{"formula": "a-InGaZnO4 at a low density of 4.75 g/cm³", "case": "In atom (neighbours O at 2.07, 2.08, 2.09 and 2.15 Å; nearest metal Ga at 3.12 Å; 2.27 Å from the defect) at an O vacancy (charge +1; the missing O was bonded to 3 In; nearest metals In at 2.0 Å, In at 2.3 Å, In at 2.4 Å, Ga at 3.3 Å and Ga at 3.7 Å)", "xc": "LAK on r2SCAN geometries", "remark": "not checked against measurements; a learned potential made the glass; the isotropic part lacks core polarization; this form is never the stable one in HSE06", "¹¹⁵In hyperfine tensor average (Axx + Ayy + Azz)/3 [MHz]": 495, "smallest-magnitude eigenvalue of the In-115 hyperfine matrix [MHz]": 463, "principal value of A(¹¹⁵In) with the second-largest magnitude [MHz]": 470, "¹¹⁵In hyperfine interaction along the principal axis of strongest coupling [MHz]": 553}
{"formula": "amorphous multicomponent oxide with In, Ga and Zn cations in a mole ratio of 1:3:6", "case": "In atom (neighbours O at 2.07, 2.13, 2.23, 2.25, 2.26 and 2.27 Å; nearest metal Ga at 3.06 Å; 4.51 Å from the defect) at an O vacancy (charge +1; the missing O was bonded to 1 Ga and 3 Zn; nearest metals Ga at 1.8 Å, Zn at 1.9 Å, Zn at 2.1 Å, Zn at 2.6 Å and Ga at 3.1 Å)", "xc": "LAK on r2SCAN geometries", "remark": "not checked against measurements; a learned potential made the glass; the isotropic part lacks core polarization; this form is never the stable one in HSE06", "¹¹⁵In hyperfine tensor average (Axx + Ayy + Azz)/3 [MHz]": 91.0, "smallest-magnitude eigenvalue of the In-115 hyperfine matrix [MHz]": 87.0, "principal value of A(¹¹⁵In) with the second-largest magnitude [MHz]": 87.0, "¹¹⁵In hyperfine interaction along the principal axis of strongest coupling [MHz]": 98.0}